The initial uptake of PCl3 with no inhibitor on clean p(2×2)-reconstructed Si(100) surface with asymmetric dimers compared with amorphous Al<sub>2</sub>O<sub>3</sub> bearing 7.2 OH groups per nm² (gas-phase precursor at a pressure of 10 Pa) was studied in transition-state theory on HSE06-D3(BJ)//r²SCAN+rVV10 (no better than guessing on published processes) (remark: r2SCAN+rVV10 missed its lab check on sticking probabilities; first steps on ideal surfaces, not a film's selectivity; one patch of a glass that a learned potential made; the limits are for a further step that takes 1 s or no time; the slab has a lower form; this approach missed its lab check on selectivity; uptake on Al2O3 may be too low; uptake on bare Si may be too high), where its lower limit on log10 of the uptake rate on the bare Si surface normalized to that on Al<sub>2</sub>O<sub>3</sub> at 400 °C equals 0.0, its lower limit on log10 of the uptake rate on the bare Si surface normalized to that on Al<sub>2</sub>O<sub>3</sub> at 500 °C equals 0.0, its lower limit on log10 of the uptake rate on the bare Si surface normalized to that on Al<sub>2</sub>O<sub>3</sub> at 600 °C equals 0.0, its upper limit of the log10 uptake rate ratio, bare Si vs. Al<sub>2</sub>O<sub>3</sub>, at 400 °C equals 5.6, its upper limit of the log10 uptake rate ratio, bare Si vs. Al<sub>2</sub>O<sub>3</sub>, at 500 °C equals 5.4 and its upper limit of the log10 uptake rate ratio, bare Si vs. Al<sub>2</sub>O<sub>3</sub>, at 600 °C equals 5.3.